Within HSE06 ΔSCF on r²SCAN geometries, an In atom (neighbours O at 2.12, 2.13, 2.16, 2.22 and 2.54 Å; H at 2.03 Å; nearest metal Zn at 3.00 Å; 2.03 Å from the defect) at an O vacancy holding one H (charge +1; as H on metal; the missing O was bonded to 3 In; nearest metals In at 2.0 Å, In at 2.2 Å, In at 2.3 Å, Ga at 3.2 Å and Zn at 3.6 Å) in amorphous InGaZnO4 of low density (4.75 g/cm³) (remark: not checked against measurements; a learned potential made the glass; without the cell's charged background, about 0.2 eV higher per unit of positive charge) is found to have a ΔE_B(In 3d) with respect to the pristine-film In average of 0.49 eV.